DFT results

SnSc₆B₂Sb (P4/mmm) by PET-OMAD-S (machine-learned potential) → formation energy -0.7 eV per atom
Hg2PI (P3m1) by PBE+D3(BJ) → formation energy -0.1 eV per atom
Gd4ZrNiBi9 (P2/c) by PBE+U → formation energy -0.4 eV per atom
ZrTa5C6 (P-3m1) by DFT (r2SCAN) (remark: doubtful: it includes the strain energy of another functional's geometry) → formation energy -0.8 eV per atom
Ti₂ZrHfSi₈ (Amm2) by DFT (PBE) (remark: doubtful: it includes the strain energy of another functional's geometry) → formation energy -0.6 eV per atom
Al₆P₃AsSb₂ (Pm) by DFT (PBEsol) → formation energy -0.3 eV per atom
Ni₈GeSi₇ (Cm) by RPBE (remark: doubtful: it includes the strain energy of another functional's geometry) → formation energy -0.4 eV per atom
Ga₂MgSe₄ (I4̄2m) by PET-OMat-S (machine-learned potential) → formation energy -0.8 eV per atom
ZrTa₂HfSi₄ (Pmm2) by DFT (PBE) → formation energy -0.3 eV per atom
RuAlLa₂S₆ (P4/mmm) by MACE-MPA-0 (machine-learned potential) → formation energy -1.1 eV per atom
ScFeBi₂O₆ (P4/mmm) by DFT (PBEsol) → formation energy -1.6 eV per atom
Sn₂SiGe₃ (Cm) by SCAN (remark: doubtful: it includes the strain energy of another functional's geometry) → formation energy 0.1 eV per atom
InAuSi (I4mm) by rev-vdW-DF2 → formation energy 0.2 eV per atom
GeSiC₂ (P4̄m2) by MACE-MPA-0 (machine-learned potential) → formation energy 0.1 eV per atom
GaInS₂ (R3m) by PBEsol+D3 → formation energy -0.7 eV per atom
NbFeBa₂O₆ (P4/mmm) by DFT (PBE) (remark: not the ground state; doubtful: it includes the strain energy of another functional's geometry) → formation energy -2.5 eV per atom